Computed values

Q: What does DFT (r2SCAN) give for Ca_La (13-fold site) in Mg₄La₂RhAg in Amm2 (substitution level 1/8)?
A: The N(E) within ~0.4 eV of EF is 0.566 states/eV per atom.

Q: What does DFT-LDA give for Sr₄PbO₆ in R3̄c?
A: The heat of formation is -2.6 eV per atom.

Task: estimate the r²SCAN+SOC result for Al_Mg (12-fold site) in Mg₆ZnIn₂ in P6̄2m (substitution level 1/18).
Answer: N(E) within ~0.4 eV of EF 0.344 states/eV per atom

Task: estimate the DFT (PBEsol) result for a neutral Au vacancy in Ba8Au2AgP in P2/m (24-atom cell).
Answer: N(E) within ~0.4 eV of EF 1.009 states/eV per atom